Calculated properties

We ran diffusion Monte Carlo on cohesion (with LDA's fixed nodes) on Sc2OTe2 (space group C2/m) and found that its E_coh (DMC) is 5.17 eV/atom.